{"formula": "triclinic MgZn3Sn2Ge2N8", "sg": "P1, triclinic", "xc": "PW91", "remark": "doubtful: it includes the strain energy of another functional's geometry", "ΔH_mix relative to Zn2SnGeN4 (Pc) and Mg2SnGeN4 (Pc) [meV per atom]": 2.910}